DFT results

With EAM (force field), we obtain for FeNi2 (I4/mmm, no. 139) a min. optical phonon freq. at Γ (imag. as negative) of 183.0 cm-1. Calculations on titanium orthosilicate (TiSiO4) (P-6m2, no. 187) with SevenNet-l3i5+D3(BJ) (machine-learned potential) yield a min. optical phonon freq. at Γ (imag. as negative) of -48.08 cm-1. Calculations on W6PtAl (Pm-3, no. 200) with EAM (force field) yield a min. optical phonon freq. at Γ (imag. as negative) of 108.2 cm-1. With PET-OMat-S (machine-learned potential), we obtain for MgFeO2 (R-3m) a min. optical phonon freq. at Γ (imag. as negative) of 187.3 cm-1. With SevenNet-l3i5 (machine-learned potential), we obtain for Sr3Nb2SnO9 (P4/mmm) a min. optical phonon freq. at Γ (imag. as negative) of 50.12 cm-1. With PBEsol, we obtain for cubic disilver oxide a min. optical phonon freq. at Γ (imag. as negative) of 42.84 cm-1. With PET-OMAD-S+D3(BJ) (machine-learned potential), we obtain for indium(II) sulfide (InS) (P63/mmc, no. 194) (with the lattice vectors of InSe) a min. optical phonon freq. at Γ (imag. as negative) of 17.45 cm-1. Calculations on cubic caesium lead triiodide (at 2 GPa) with LDA yield a min. optical phonon freq. at Γ (imag. as negative) of -35.78 cm-1.